Calculated properties

[scalar-relativistic Hartree-Fock] isolated neutral Mn–Ag diatomic system, zero of energy at infinitely separated atoms, lowest electronic state obtained (remark: not checked against measurements): energy relative to the separated atoms at R = 0.6 Å = 1030.9 eV, energy relative to the separated atoms at R = 0.7 Å = 570.7 eV, energy relative to the separated atoms at R = 0.8 Å = 335.3 eV, energy relative to the separated atoms at R = 0.9 Å = 207.6 eV, energy relative to the separated atoms at R = 1 Å = 133.8 eV, energy relative to the separated atoms at R = 1.1 Å = 89.53 eV
[ωB97X-D3(BJ)] gaseous TaF3, name: tantalum trifluoride: ω_1 (harmonic, 6 modes in ascending order) = 146 cm^-1, ω_2 (harmonic, 6 modes in ascending order) = 160 cm^-1, ω_3 (harmonic, 6 modes in ascending order) = 163 cm^-1, ω_4 (harmonic, 6 modes in ascending order) = 712 cm^-1, ω_5 (harmonic, 6 modes in ascending order) = 712 cm^-1, ω_6 (harmonic, 6 modes in ascending order) = 713 cm^-1
[PBEsol on HSE06 geometries] model structure 3 for the SiO2-on-Si(001) system, regular Si-Si bond with added F (charge +1; 0.6 Å into the Si from the interface; nearest its centre are Si at 0.6 Å, O at 1.3 Å and O at 1.9 Å) in a stack (remark: atoms' shifts narrowly missed their lab check; one small model of the interface; the passivant doesn't stay bonded at the defect; the named bond stays whole, and another breaks): defect-induced initial-state O 1s core-level shift for one atom 6.3 Å from the defect center = 0.49 eV
[ωB97M-V/SMD//B3LYP-D4] aqueous cleavage of the Si-H bond of Si(OSiH3)3-H (a cluster model of silicon's native oxide) by HO2⁻ (keeping its O-O bond), explicit solvation by 3 further H2O, 1 mol dm⁻³ etchant, by an associative mechanism (remark: this method missed its lab check): ΔG‡ at 25 °C (maximum rise in G from the reactants or any prior minimum) = 51.1 kJ mol⁻¹, log10(k_Eyring/s⁻¹) per bond at 25 °C with 1 mol/L etchant = 3.8, log10 k_Eyring (second order, per bond, k in L mol⁻¹ s⁻¹, dilute limit, 25 °C) = 4.1
[r2SCAN+rVV10] SiCl4 on clean MgO(100), coverage 0.71 × 10¹⁴ cm⁻², molecular state (remark: a bond of the surface opens): shortest interfacial Cl-Mg bond, adsorbate Cl to substrate Mg = 2.63 angstrom, shortest interfacial Si-O bond, adsorbate Si to substrate O = 1.65 angstrom, maximum change in Si–Cl bond length upon adsorption = 0.160 angstrom
[DD-RSH-CAM] rutile GeO2 [P42/mnm, tetragonal], interstitial F (remark: a lower state may be missing; a further charge may be stable; this method missed its lab check): most positive stable charge = 1 e, lower end of the stable charge-state range = -1 e
[rev-vdW-DF2//r2SCAN+rVV10] Si(110) slab with one H adsorbed on each Si atom of the top layer, SnCl4 adsorbed, cell footprint 1.25 nm² (remark: not checked against measurements): adsorption energy of the intact molecule, negative when bound = -0.34 eV
[rev-vdW-DF2//r2SCAN+rVV10] hydroxylated bixbyite Y2O3(111), with 3.1 bridging OH per nm², after replacing 1.0 OH per nm² by Cl, reaction OH(surface) + 1/2 Cl2(g) → Cl(surface) + 1/2 O2(g) + 1/2 H2(g), 1.94 nm² cell (remark: not checked against measurements): mean energy of reaction for building up this coverage from zero = 0.59 eV
[optB88-vdW//r2SCAN+rVV10] clean (110) facet of W, reaction MoO2Cl2 → MoO2Cl* + Cl* at a full inhibitor layer of trimethoxy(propyl)silane (bound by Si(nPr)(OMe)3 → SiC5H13O2* + CH2O* + ½ H2; 2.0 per nm²), cell footprint 1.48 nm² (remark: not checked against measurements; the inhibitors move aside, over an unknown barrier): adsorbed-product state energy with respect to the isolated reactants = -1.98 eV
[hybrid DFT (HSE06)] monoclinic HfO2, space group P21/c, doped with strontium (9.38% of cation sites) and containing 4.69% compensating oxygen vacancies, stress-free, Hf29Sr3O61 SQS supercell, one configuration: mean static relative permittivity at constant strain = 17.1, lowest principal clamped static permittivity ε^S = 15.0, intermediate principal static dielectric constant at constant strain = 17.5, largest principal static dielectric constant at fixed strain = 18.9
[harmonic transition-state theory on r2SCAN+rVV10//rev-vdW-DF2] Ta(NH2)(HF)F3* → Ta(NH2)F3* + HF* on the N-terminated ε-TaN(10-11) surface (remark: the same calculation in rev-vdW-DF2 missed its lab check on barriers; freeing the products takes more than this barrier; a reactant or product has no intact minimum): log10 of the rate constant of the forward reaction in s⁻¹ at 200 °C = 10.8, log10 of the rate constant of the forward reaction in s⁻¹ at 300 °C = 11.1, log10 of the rate constant of the forward reaction in s⁻¹ at 400 °C = 11.4
[RPBE ΔSCF on r2SCAN+rVV10 geometries] gaseous tantalum pentafluoride (TaF5), F atom (bonded to Ta; F-Ta 1.88 Å; one of 2 alike), free molecule (remark: its lab check passed, but lacked some of these elements): F 1s photoelectron peak position on a vacuum-referenced binding-energy scale calibrated with one experimental line = 692.34 eV, chemical shift ΔE_b of the fluorine 1s binding energy relative to fluorine bonded to hydrogen in HF vapour = -1.97 eV
[rev-vdW-DF2] CH3C/Mo(111): net Bader charge of the adsorbate = -1.00 e, ΔΦ_ads at an area of 1.2 nm² per adsorbate = -0.22 eV, largest harmonic frequency of the adsorbed species = 2965 cm^-1
[RPBE + transition-state theory with r2SCAN vibrations] Ni5Al3 [Cmmm, orthorhombic], 0.2 atomic percent excess aluminum, in the setting with a shorter than b (remark: the same calculation in r2SCAN missed its lab check on diffusion in compounds; a lower path may exist): E_a of the net-transport (non-tracer) diffusivity of Ni along b at 300 °C = 1.98 eV, log₁₀ of the b-axis Ni diffusivity for net mass transport (not the tracer diffusivity) in cm²/s at 100 °C = -29.1, log₁₀ of the b-axis Ni diffusivity for net mass transport (not the tracer diffusivity) in cm²/s at 300 °C = -19.8, log₁₀ of the b-axis Ni diffusivity for net mass transport (not the tracer diffusivity) in cm²/s at 400 °C = -17.2
[r2SCAN+rVV10] amorphous HfO2 surface with an OH density of 6.7 nm⁻², reaction O-H* + AlCl3 → O-AlCl2* + HCl (first ligand exchange), cell cross-section 1.19 nm² parallel to the surface (remark: one patch of a glass that a learned potential made): ZPE correction to the apparent activation barrier, measured from the separated reactants = -0.03 eV, ZPE(separated products) − ZPE(separated reactants) = -0.11 eV
[PBE0-D3(BJ)//ωB97X-D3(BJ)] gas-phase dissociative ionization e⁻ + InHEt2 → InHEt + C2H5⁺ + 2 e⁻ (remark: not checked against measurements): thermochemical onset at 0 K = 10.49 eV
[RPBE] isolated Rh adatom at the B-type step (triangular microfacet) on Ru(0001) (remark: the same calculation in r2SCAN+rVV10 missed its lab check on barriers): migration barrier on the upper terrace, by hopping = 0.438 eV, activation energy for adatom hopping along the foot of the step = 0.495 eV, step-down diffusion barrier via the hopping mechanism, relative to the upper-edge site = 0.393 eV, E_ES (hopping), descent saddle relative to terrace saddle = 0.115 eV, exchange barrier for interlayer transport down the step, measured from the upper-edge site = 0.738 eV, ESB for descent by exchange (descent transition state relative to terrace transition state) = 0.459 eV
[RPBE ΔSCF on r2SCAN+rVV10 geometries] uncovered (111) face of rhodium, Si atom (bonded to 2 Cl, and to 3 Rh of the surface) of intact adsorbed SiCl2, adsorbed at an areal density of 1.01/nm² (remark: its lab check passed, but had no case like this; at best metastable, as a reacted form is lower): Si 2p3/2 core-electron binding energy (CEBE) from E_F on a scale anchored to one measured line = 100.29 eV
[r2SCAN with half a core hole] a-InGaZnO (In:Ga:Zn = 2:1:1), O atom (neighbours Ga at 1.82 Å (which has 4 O), Zn at 1.91 Å (4 O), In at 2.18 Å (6 O)), pristine structure from quench run 3, 1 eV line broadening, absolute energy scale set by the measured peak of ZnO (remark: such values missed their lab check; a learned potential made the glass): O K-edge onset energy (σ = 0.25 Mb) = 531.86 eV, O K-edge XAS centroid (528–548 eV) = 538.76 eV, energy of the 1st of 4 peaks in the oxygen K-edge X-ray absorption spectrum = 533.8 eV, photon energy of O K-edge absorption peak 2 of 4 = 535.4 eV, O K-edge absorption peak energy (3rd of 4 peaks) = 538.3 eV, O K-edge XAS peak position (4th of 4 peaks) = 546.1 eV
[r2SCAN+rVV10] otherwise clean GaN(10-10) surface, reaction In(CH3)3(g) + NH2* → NH(In(CH3)2)* + CH4(g) (exchange with a surface group; the two bonds swap partners) at a surface Ga atom, adjacent N-H group, surface supercell of 1.32 nm² (remark: not checked against measurements; other bonds change too): reaction energy from separated reactants to separated products = -2.38 eV, E(adsorbed products) − E(separated reactants), before desorption = -2.49 eV, ΔE_des of the gaseous product = 0.11 eV
[HSE06 on r2SCAN geometries] amorphous indium zinc oxide with an atomic In:Zn ratio of 1:2, In atom (bonded to 5 O and 1 H; to 6 O without the defect; 2.16 Å from the defect) at an O vacancy holding one H (charge +1; as H on metal; the missing O was bonded to 2 In and 2 Zn; nearest metals Zn at 1.9 Å, In at 2.1 Å, In at 2.3 Å, Zn at 2.9 Å and Zn at 3.5 Å) (remark: such values missed their lab check, which had only other elements; a learned potential made the glass): C_Q(¹¹⁵In) = 106 MHz
[r2SCAN-D4//ωB97X-D3(BJ)] gas-phase electron-impact dissociative ionization NiO + e⁻ → Ni⁺ + O + 2e⁻ (remark: not checked against measurements; the double hybrid and the other functionals disagree): thermochemical onset at 0 K = 12.57 eV
[PBE0-D3(BJ)//ωB97X-D3(BJ)] the gas-phase dissociative electron attachment e⁻ + Zr(SiMe3)Cl3 → Zr(SiMe3)Cl2⁻ + Cl (remark: not checked against measurements): thermochemical onset at 0 K = 3.66 eV
[DFT (PBEsol)] perovskite SrZrO3, stress-free, space group Pnma, pseudocubic axes a ≤ b ≤ c: lattice constant a = 4.082 angstrom, lattice parameter b = 4.093 angstrom, unit-cell edge length c = 4.093 angstrom, V/f.u. = 68.39 Å³